Simulation summary

Formula, Symmetry, System, Method, Remark, Result
copper(II) selenite, P21/c, -, r2SCAN+rVV10 shifted to the HSE06 gap, -, principal refractive index at 589 nm (axis close to the bc-plane normal) 1.89; refractive index along the b axis at 589 nm 2.09; refractive index at 8° from [001] at a wavelength of 589 nm 2.17
C22H28K2O14, P-1, -, r2SCAN + SOC, -, spin-splitting energy ΔE (VB) 0.00 meV; α (VB spin splitting) 0.00 eV Å; spin splitting ΔCB 0.00 meV; linear spin-splitting coefficient of the conduction band 0.00 eV Å
C7H4Cu2N6, P212121, -, r2SCAN+rVV10, -, mean Bader basin volume V_Bader of Cu 15.5 Å^3; mean Bader basin volume V_Bader of C 9.8 Å^3; mean Bader basin volume V_Bader of N 13.0 Å^3; mean Bader basin volume V_Bader of H 5.9 Å^3
neptunium diarsenide, P4/nmm, -, DFT (r2SCAN), -, Np-site μ_spin magnitude (incl. SOC) 2.91 μ_B
RbI2Br, Cm, -, r2SCAN+rVV10, -, I–Br nearest-neighbor distance 2.80 angstrom; nearest-neighbour I–I distance 2.85 angstrom; Rb–Br nearest-neighbor distance 3.44 angstrom
ZnSnSi2O6, C2/c, -, DFT (r2SCAN), -, electron occupation of the 3d subshell per zinc atom 9.9; centroid of the occupied Zn 3d PDOS (E_VBM = 0) -5.48 eV; electron occupation of the 5s subshell per tin atom 1.6; centroid of the occupied Sn 5s PDOS (E_VBM = 0) -3.65 eV; electron occupation of the 5p subshell per tin atom 1.1; centroid of the occupied Sn 5p PDOS (E_VBM = 0) -3.59 eV
K2Dy(CO3)(PO4), P21/m, -, r2SCAN shifted to the HSE06 gap, 4f levels left out, direct absorption edge (α = 1 μm⁻¹) 7.13 eV; computed energy difference ΔE (absorption onset minus band gap) 0.89 eV; direct absorption edge (α = 10 μm⁻¹) 8.04 eV; optical absorption coefficient for vertical transitions at a wavelength of 589 nm 0.00 per μm; photovoltaic efficiency limit of a 0.5 μm film from direct optical transitions 0.0 %
MgIr2Al, P4/mmm, Mössbauer signal from 193Ir nuclei, DFT (r2SCAN), -, Ir IS vs. Ir metal -0.38 mm/s
CaMn3O5, P21/m, -, r2SCAN+U, -, Mn–O nearest-neighbor distance 1.90 angstrom; Ca–O nearest-neighbor distance 2.30 angstrom
NaGdOSe, I-4m2, -, DFT (r2SCAN), -, mean Bader basin volume V_Bader of Na 9.9 Å^3; mean Bader basin volume V_Bader of Gd 16.9 Å^3; mean Bader basin volume V_Bader of O 15.0 Å^3; mean Bader basin volume V_Bader of Se 43.4 Å^3
C16H13Br2NO, P21/m, -, hybrid DFT (HSE06), -, computed min. direct gap 2.93 eV; computed band gap including spin-orbit coupling 2.93 eV
GaSbI, C2/m, -, r2SCAN+rVV10, -, conduction-band effective mass 0.33 m₀
Tl3Bi2PuS6, C2/m, -, r2SCAN+rVV10, -, electron occupation of the 6d subshell per plutonium atom 2.0; electron occupation of the 5f subshell per plutonium atom 5.3; centroid of the occupied Pu 5f PDOS (E_VBM = 0) -0.55 eV; electron occupation of the 3p subshell per sulfur atom 4.6; centroid of the occupied S 3p PDOS (E_VBM = 0) -2.89 eV
PrBiCu2O2Se2, P4mm, -, DFT (r2SCAN), -, conduction-band density-of-states effective mass 0.24 m₀; effective density of states at the conduction band edge at room temperature 3e+18 per cm³; energy distance from the lowest conduction band to the next 1.78 eV; hole effective mass mh* 1.5 m₀; valence-band density-of-states effective mass 4.8 m₀; effective density of states for holes at room temperature 2.6e+20 per cm³
FeRh3Zn2, P4/mmm, -, DFT (r2SCAN), -, cell volume per atom 13 Å3/atom
Zn2NiSeO6, C2/c, -, r2SCAN+U, -, mean Bader basin volume V_Bader of Zn 10.2 Å^3; mean Bader basin volume V_Bader of Ni 8.7 Å^3; mean Bader basin volume V_Bader of Se 6.4 Å^3; mean Bader basin volume V_Bader of O 11.6 Å^3